Simulation summary

Within WC, Sc₃Co₂Si₃ (space group Cmcm, #63) (P = 10 GPa) is found to have a density of electronic states g(E) within roughly 0.4 eV on either side of the Fermi level of 0.641 states/eV per atom.